formula; symmetry; case; functional; remark; result
ruthenium monosilicide; Pm-3m; vacancy-mediated Na diffusion, on Ru's site, paired with a vacancy of Ru; r²SCAN; -; "Bader atomic charge of sodium in the transition-state configuration 0.75 e; magnetic moment of Na at the transition state 0 μ_B; transition-state relaxation volume 9.2 Å3; minimum Na-Si distance at the transition state 2.56 Å; minimum Na-Ru distance at the transition state 2.88 Å"
tantalum nitride; P-6m2; vacancy-mediated Na diffusion, on Ta's site, paired with a vacancy of Ta; r²SCAN; a structure wasn't relaxed in its final electronic state; "sodium Bader net charge in the minimum-energy state 0.80 e; magnetic moment of Na in the lowest-energy state 0.01 μ_B; relaxation volume in the lowest-energy state -3.6 Å3; d_min(Na-N) in the lowest-energy configuration 2.26 Å; d_min(Na-Ta) in the lowest-energy configuration 2.78 Å"
α-quartz silica; P3_221; Na–Sn defect pair (Na_i–Sn_Si), charge +1, atom: Na with 6 O at 2.19 to 2.47 Å and 1 Si at 2.79 Å, part of the defect; r²SCAN; -; Na Bader charge q (ground state) 0.87 e
ZrSi2; Cmcm; Na migration by the vacancy mechanism, on Si's site, paired with a vacancy of Si, axes c < a < b; r²SCAN; -; "Bader atomic charge of sodium in the transition-state configuration 0.73 e; magnetic moment of Na at the transition state 0 μ_B; transition-state relaxation volume 6.7 Å3; minimum Na-Si distance at the transition state 2.71 Å; minimum Na-Zr distance at the transition state 2.87 Å"
tantalum carbide; Fm-3m; Na_i migration; r²SCAN; -; "Bader atomic charge of sodium in the transition-state configuration 0.70 e; magnetic moment of Na at the transition state 0 μ_B; transition-state relaxation volume 19.5 Å3; minimum Na-C distance at the transition state 1.95 Å; minimum Na-Ta distance at the transition state 2.15 Å"